First-principles data

Crystal	Functional	Remark	Thermochemical threshold energy at 0 K [eV]
GeO⁻ + O dissociation channel of electron attachment to an isolated GeO<sub>2</sub> molecule	CCSD(T)//ωB97X-D3(BJ)	not checked against measurements	2.78